GGA-PBE predicts that monoclinic HfTiO4(100) [C2/m] (15.4 Å thick film) has a specific surface energy of 0.87 J m-2. PBE+D3(BJ) predicts that a sheet of monoclinic HfSn3S8 [C2/m] (1L) has an energy of cleavage of 0.33 J m-2. GGA-PBE predicts that orthorhombic Ta2AsP [Amm2] (remark: doubtful: it includes the strain energy of another functional's geometry) has a mixing energy relative to TaAs and TaP in the P63/mmc structure of 6.787 meV atom⁻¹. GGA-PBE gives BiRuO3 [R3c] a wavenumber of the lowest-lying optical phonon at the Brillouin zone centre (negative if imaginary) of 73.47 1/cm. GGA-PBE predicts that a sheet of monoclinic WMoO4 [Cm] (1L) has a hole eff. mass (directional harmonic avg.) of 0.778 mₑ. GGA-PBE predicts that triclinic In2Al5GaO12 [P1] has a mass per unit volume of 4.687 g/cm^3, a mean nearest-neighbour distance of 1.836 Å, a length of lattice vector a of 6.186 Å, a unit cell dimension b of 6.444 Å, a unit cell dimension c of 6.639 Å and an average distance from Ga to its 4 nearest neighbors of 2.015 Å. GGA-PBE predicts that monoclinic Na6ZnSn2(010) [C2/m] (8.1 Å thick film) has a density of states within about 0.2 eV of the Fermi energy of 0.379 states/eV per atom. DFT-LDA predicts that tetragonal LiSbO2 [P4mm] has a hole eff. mass (directional harmonic avg.) of 0.942 mₑ. DFT-LDA gives Cl(Se) (site 2 of 3) in monoclinic W2SSe3 [C2/m] (dopant: Cl, 16.7%) (remark: doubtful) a net spin magnetic moment per cell of 0.000 μ_B and a maximum site-projected spin moment of 0.000 μ_B. GGA-PBE gives neutral v(Mo) in orthorhombic WMo [Cmmm] (32-atom supercell) a density of states within about 0.4 eV of the Fermi energy of 0.556 states/eV per atom. GGA-PBEsol predicts that YScInN3 [Pmmm] has a mean atomic volume of 12.7 A^3/atom. DFT-LDA predicts that tetragonal HfO2(100) (8.9 Å thick film) has an electron affinity (EA) of 2.13 eV. In the lab, HfO2 (phase not stated) shows an electron affinity of 2.7 eV.